Simulation summary

## Gd₄Cu₂O [I4/mmm]
DFT (r2SCAN) results
remark: the magnetic order is undecided
total magnetic moment per atom: 0.0 Bohr magnetons per atom

## ordered In₀.₅Ga₀.₅ZrTe [P4̄m2]
DFT (r2SCAN) results
total magnetic moment per atom: 0.0 Bohr magnetons per atom

## TiTa₂VC₂ [P3m1]
DFT (r2SCAN) results
remark: the magnetic order is undecided
total magnetic moment per atom: 0.1 Bohr magnetons per atom

## La₃Ti₄O₁₂ [R32]
DFT (r2SCAN) results
remark: the magnetic order is undecided
total magnetic moment per atom: 0.0 Bohr magnetons per atom

## MnFeCoPt [F-43m]
DFT (r2SCAN) results
total magnetic moment per atom: 2.4 Bohr magnetons per atom

## Ti₇SnO [P3m1]
DFT (r2SCAN) results
total magnetic moment per atom: 0.0 Bohr magnetons per atom

## Hf3TaN [Pm-3m]
DFT (r2SCAN) results
total magnetic moment per atom: 0.0 Bohr magnetons per atom

## Ti₄Tc₂O [Fd3̄m]
DFT (r2SCAN) results
total magnetic moment per atom: 0.0 Bohr magnetons per atom

## V₃Re₄Co [Im3̄m]
DFT (r2SCAN) results
total magnetic moment per atom: 0.3 Bohr magnetons per atom

## CdZnOS [Pca2₁]
DFT (r2SCAN) results
total magnetic moment per atom: 0.0 Bohr magnetons per atom

## CaCu₂O₄ [I4₁/a]
r2SCAN+U results
total magnetic moment per atom: 0.0 Bohr magnetons per atom

## V₂Re₂C [P3̄m1]
DFT (r2SCAN) results
total magnetic moment per atom: 0.0 Bohr magnetons per atom